Simulation summary

At the PBEsol level, LaLuV2O8 (I-4m2) (biaxially strained by +1% in the (001) plane, cell otherwise fixed) shows a static permittivity of 13.8.

At the r²SCAN+D3(BJ)-ATM level, CsRbLi2Te2 (P4mm) (lattice fixed to that of CsRbLi2Se2) shows a static permittivity of 6.7.

According to PBEsol, Mg6SSe5 (C2/m) has a static permittivity of 17.4.

According to r2SCAN, Ca3Ga2O6 (I4/mmm) (at 3 GPa) has a static permittivity of 27.9.

According to r2SCAN, Cs2PtCl2Br2 (Pmm2) (biaxially strained by -2% in the (001) plane) has a static permittivity of 4.6.

At the r2SCAN level, Mg2Cd2SSe3 (P3m1) (biaxially strained by +1% in the (11-20) plane) shows a static permittivity of 8.1.

According to PBEsol, NaAlSeS (C2) has a static permittivity of 9.5.

In the lab, unstrained LaAlO3 (rhombohedral perovskite, R-3c) shows a static permittivity of 23.4 (ceramic, 298 K, microwave frequency). At the PBEsol level, rhombohedral perovskite lanthanum aluminate (strained +2.25% in shear between [1-100] and [11-20]) shows a static permittivity of 26.3.

According to r2SCAN, Zn3MoO6 (R3) (biaxially strained by +1% in the (0001) plane) has a static permittivity of 27.8.

According to PBEsol, Cs3RbAu2P2 (Pm) (remark: doubtful) has a static permittivity of 15.3.

According to PBEsol, half-Heusler TiPtGe (F-43m) (biaxially strained by -3% in the (110) plane) has a static permittivity of 23.4.

Experiment gives unstrained BiVO4 (monoclinic scheelite) a static permittivity of 68 (ceramic, at microwave frequency). At the PBEsol level, tetragonal scheelite bismuth vanadate (biaxially strained by +1.5% in the (110) plane) shows a static permittivity of 71.7.

According to r²SCAN+D3(BJ), FrKBr2 (R-3m) has a static permittivity of 5.1.

According to PBEsol, Cu2GaBS4 (I-4) has a static permittivity of 10.5.

According to PBEsol, TaRuBi (F-43m) (remark: doubtful) has a static permittivity of 35.7.

At the PBEsol level, NaF2H (P63/mmc) shows a static permittivity of 4.5.